Calculations on Cu [Fm-3m] with DFT-r2SCAN yield an elongation of the equilibrium crystal shape of 1, a Wulff shape flatness of 1, a Wulff area ratio A_{hkl}/A_total for the dominant form of 52 %, a weighted surface energy of the Wulff shape of 1.686 J/m2, a formation energy E_f of 5 nm NPs of 0.152 eV per atom and a Wadell sphericity of the Wulff polyhedron of 0.95. In experiments on Cu (Fm-3m), the mean surface energy is 1.78 J/m².